First-principles data

Q: What does r2SCAN with HSE06 band edges + a polaron self-interaction correction give for Ca on Si's site in alpha-Si3N4 in P31c (on the 6c site with 4 N neighbours at a mean 1.74 Å) (remark: such peaks were too low in GaN)?
A: The photoluminescence peak energy for radiative recombination of a conduction-band electron with the defect in charge state -1 is 2.14 eV.

Task: estimate the r2SCAN with semicore states result for an O atom (bonded to 2 In and 2 Zn at 1.93 to 2.29 Å) in amorphous In-Ga-Zn oxide (In:Ga:Zn = 4:1:1) (defect-free, quenched sample 1) (remark: such values missed their lab check; a learned potential made the glass).
Answer: nuclear quadrupole coupling constant C_Q of ¹⁷O -2.10 MHz

Q: What does HSE06 on r2SCAN+rVV10 geometries give for SrZrO3 perovskite ((111) film at -2% biaxial strain, space group P21/c) (remark: not checked against measurements)?
A: The calculated electronic band gap is 5.4 eV.

Q: What does LAK on r2SCAN geometries give for an In atom (bonded to 6 O; 3.56 Å from the defect) at interstitial H (charge -1; as H on metal; nearest metals Zn at 1.7 Å, In at 1.8 Å, Zn at 2.9 Å, Ga at 3.2 Å and In at 3.4 Å) in non-crystalline InGaZnO4 formed by cooling at 270 kelvin per picosecond (remark: such values missed their lab check, which had only other elements; a learned potential made the glass; usually not the lowest form at this charge; includes a lasting rearrangement of the glass; the sign means little, as η is near 1)?
A: The quadrupole coupling constant C_Q of ¹¹⁵In is -178 MHz.

Task: estimate the HSE06 hybrid DFT result for a C_i-P_Si pair in 4H-SiC (4H polytype, charge 0, spin 1/2, on the hexagonal site of Si, about Cs symmetry, nucleus: C with 1 C at 1.40 Å, 1 P at 1.67 Å and 2 Si at 1.99 to 2.21 Å, part of the defect and with the most spin).
Answer: ¹³C hyperfine tensor eigenvalue with the smallest absolute value -6.96 MHz, A(¹³C) principal value (second largest in magnitude) -7.64 MHz, ¹³C hyperfine tensor eigenvalue with the largest absolute value 127 MHz and core spin-polarisation contribution to the ¹³C Fermi contact term -51.7 MHz

Q: What does PBE0-D3(BJ)/SMD//B3LYP-D4 give for the reaction of the OH⁻ anion with SiH3–GeH3 (model compound for SiGe) that cleaves the Si–Ge linkage in water (3 further explicit waters, etchant at 1 mol/L, associative path) (remark: this method missed its lab check; the change with temperature is unreliable; ωB97M-V's barriers for Ge and SiGe are far above those from measured etch rates)?
A: The decadic logarithm of the Eyring–Polanyi rate per bond in s⁻¹ at 80 °C with etchant at 1 mol dm⁻³ is 3.1.

Q: What does PBEsol on r2SCAN geometries give for Cu migration by the vacancy mechanism in Ta2N in P-31m (on Ta's site, paired with a vacancy of Ta) (remark: the same calculation in r2SCAN missed its lab check)?
A: The activation energy of diffusion at a fixed vacancy concentration is 3.15 eV.

Q: What does r2SCAN meta-GGA give for chlorine at the coincidence-lattice interface between the (110) face of Mo and the (001) face of TiN (one solute atom per 0.84 nm², matched at 12:10 surface cells, rotated by 26.2°, TiN strained by -1.9% and -4.1%) (remark: this method missed its lab check; an idealized interface, with no sites tried inside the TiN; the fracture surfaces are metastable)?
A: The change in ideal work of separation per segregant atom, Rice-Wang thermodynamic model, segregant on the TiN fracture surface (negative if embrittling) is -3.08 eV and the change in work of separation per unit area, solute on the TiN fracture surface is -0.59 J m⁻².

Task: estimate the transition-state theory on HSE06-D3(BJ)//r2SCAN+rVV10 result for the reaction MoO2Cl2 → MoO2Cl* + Cl* at a full inhibitor layer of aniline (bound by aniline → aniline*; 0.9 per nm²) on amorphous Al2O3 with 7.2 F per nm² (1.11 nm² cell, gas at 10 Pa) (remark: not checked against measurements; from a constrained structure, not a true saddle; one patch of a glass that a learned potential made; the constraint may raise the top; the slab has a lower form; with estimated vibrations).
Answer: Arrhenius activation energy of the reaction from the adsorbed state at 400 °C 0.69 eV, lg(k/s⁻¹) for the reaction starting from the adsorbed state, 400 °C 8.1 and log10 of the forward turnover frequency in s⁻¹ at 400 °C, neglecting the reverse reaction 2.7

Q: What does HSE06 ΔSCF on r2SCAN geometries give for an In atom (with a share of the trapped electrons; neighbours O at 2.14, 2.20, 2.20, 2.23 and 2.31 Å; nearest metal Zn at 3.02 Å; 4.45 Å from the defect) at interstitial H (charge -1; as a hydroxyl; nearest metals Zn at 2.3 Å, Zn at 2.4 Å, In at 2.7 Å, Zn at 2.7 Å and Zn at 2.8 Å) in indium zinc oxide (amorphous, 1 In per 3 Zn) (remark: not checked against measurements; a learned potential made the glass; it may ionize in a larger cell; metals trap two of the electrons, and in HSE06 such forms are almost never as stable as charge +1; without the cell's charged background, about 0.2 eV higher per unit of positive charge)?
A: The XPS chemical shift ΔEb of the In 3d level relative to its mean in the defect-free film is -0.23 eV.

Task: estimate the DFT (PBEsol) result for ZrO2 in the tetragonal P42/nmc structure with Mg replacing 3.12% of the cations, charge-balanced by vacancies on 1.56% of the O sites (clamped to the polar phase's (111) plane at -1% biaxial strain, in its own lowest orientation, one quasi-random Zr31MgO63 cell) (remark: not checked against measurements).
Answer: minimum pseudocubic lattice parameter 5.059 Å, length of the middle pseudocubic axis 5.060 Å and max(apc, bpc, cpc) 5.166 Å

Q: What does RPBE on r2SCAN+rVV10 geometries give for Mg single atom on suspended monolayer h-BN with a single V_N defect (remark: the same calculation in r2SCAN+rVV10 missed its lab check)?
A: The binding energy at the most stable site, relative to the free atom (positive = bound) is 0.33 eV, the saddle-point energy for permeation relative to the free atom is 3.15 eV, the energy at the most stable site relative to an adatom on the pristine sheet is -0.38 eV and the saddle-point energy for permeation through the sheet, relative to an adatom on the pristine sheet is 3.10 eV.